## rhombohedral ordered CdS0.5Se0.5 (space group R-3m)
SevenNet-0 (machine-learned potential) results
energy of formation: -0.49 eV per atom

## triclinic C10H6Cl2AgI4N2 (space group P-1)
r2SCAN+D3(BJ)-ATM results
remark: doubtful: it includes the strain energy of another functional's geometry
energy of formation: -0.03 eV per atom

## tetragonal Au2AgSb (space group P4/mmm)
RPA@r2SCAN results
energy of formation: 0.05 eV per atom

## CuSbSeTe (space group R-3m)
r2SCAN+D3(BJ) results
energy of formation: -0.11 eV per atom

## Co5Te8 (space group C2/m)
DFT-r2SCAN results
remark: doubtful: it includes the strain energy of another functional's geometry
energy of formation: -0.15 eV per atom

## ScInAl2O6 (space group Cm)
DFT-r2SCAN results
energy of formation: -2.95 eV per atom

## MnPdPtO6 (space group P-31m)
rev-vdW-DF2 results
remark: not the ground state
energy of formation: -0.94 eV per atom

## Ti3Cu2Al (space group P4/mmm)
vdW-DF-cx results
remark: doubtful: it includes the strain energy of another functional's geometry
energy of formation: -0.19 eV per atom

## cubic Mn4CuTe8 (space group F-43m)
DFT-PBEsol results
energy of formation: -0.15 eV per atom

## trigonal HgZn5S5Se (space group P3m1)
DFT-HSE06 results
remark: doubtful: it includes the strain energy of another functional's geometry
energy of formation: -0.78 eV per atom

## monoclinic Li2SrGeS3Se (space group Cm)
WC results
remark: doubtful: it includes the strain energy of another functional's geometry
energy of formation: -1.30 eV per atom

## rhombohedral ordered Sc0.5Ga0.5N (space group R-3m)
TPSS results
energy of formation: -1.03 eV per atom

## monoclinic Y6ScInN8 (space group P2/m)
MACE-MPA-0 (machine-learned potential) results
energy of formation: -1.50 eV per atom

## tetragonal Cu3AgIn5 (space group I-4m2)
DFT (LDA) results
energy of formation: 0.06 eV per atom

## orthorhombic Hf4InBi (space group Cmmm)
PET-MAD-S 1.6 (machine-learned potential) results
energy of formation: -0.16 eV per atom

## monoclinic Hg3Bi3Te5Se (space group Cm)
DFT-PBEsol results
energy of formation: -0.16 eV per atom

## trigonal SiSb4S7 (space group P-3m1)
optB88-vdW results
energy of formation: -0.39 eV per atom

## Si2Ge3C (space group P3m1)
DFT-r2SCAN results
energy of formation: 0.40 eV per atom

## HfV2C2 (space group Immm)
RPA@r2SCAN results
energy of formation: -0.67 eV per atom

## MgTlAlTe4 (space group I-4)
DFT (LDA) results
energy of formation: -0.40 eV per atom

## tetragonal InPd6Te (space group P4/mmm)
DFT-r2SCAN results
energy of formation: -0.35 eV per atom

## Sn2HfGeO6 (space group R3)
TM results
remark: doubtful: it includes the strain energy of another functional's geometry
energy of formation: -2.10 eV per atom

## Li2CdSi (space group Fm-3m)
rVV10 results
energy of formation: -0.12 eV per atom

## rhombohedral Co3Ni2AgIn2 (space group R3m)
DFT-r2SCAN results
energy of formation: 0.21 eV per atom

## monoclinic Na2BaSrB2O6 (space group C2/m), C2/m site ordering, fraction of unlike pairs = 60%
DFT-PBEsol results
energy of formation: -2.59 eV per atom

## cubic Na3SbSe4
DFT-r2SCAN results
energy of formation: -0.89 eV per atom

## rhombohedral Sc4Ag2LiAl (space group R-3m)
r2SCAN+SOC results
energy of formation: -0.23 eV per atom

## monoclinic HfZrS3Se (space group Pm)
r2SCAN+rVV10 results
remark: doubtful: it includes the strain energy of another functional's geometry
energy of formation: -1.79 eV per atom

## Sr2Pd3MgBi4 (space group P-4m2)
DFT-PBEsol results
energy of formation: -0.59 eV per atom

## triclinic C10H6I6N2O2 (space group P-1)
rVV10 results
energy of formation: -0.16 eV per atom

## tetragonal Ta4AlGe (space group I422)
r2SCAN+SOC results
energy of formation: -0.33 eV per atom

## TaV3Co4Si4 (space group Pm)
DFT (LDA) results
remark: doubtful: it includes the strain energy of another functional's geometry
energy of formation: -0.70 eV per atom